Simulation summary

AlGaInO₆Sc in R3, rhombohedral by MACE-MPA-0 (machine-learned potential) => Debye characteristic temperature from elastic data 590.1 K
BGaN₄Zn₃ in Cc, monoclinic by PET-OMAD-S+D3(BJ) (machine-learned potential) => Debye characteristic temperature from elastic data 353.8 K
Ti2N2O in Cmc21 by DFT (PBEsol) => Debye characteristic temperature from elastic data 415.0 K
Hf₂N₄TiZr in C2/m, monoclinic by DFT (PBEsol) => Debye characteristic temperature from elastic data 595.2 K
Br₆Cd₂CsRb in Fm3̄m, cubic by DFT (r2SCAN) => Debye characteristic temperature from elastic data 179.6 K
SnSi3 in C2/m by GFN1-xTB (tight binding) => Debye characteristic temperature from elastic data 370.6 K
PbS₂Sn in P4/mmm, tetragonal by SevenNet-0 (machine-learned potential) => Debye characteristic temperature from elastic data 208.4 K
BiHf₃P₂Ru₃ in P6̄, hexagonal by PET-OMat-S (machine-learned potential) => Debye characteristic temperature from elastic data 296.5 K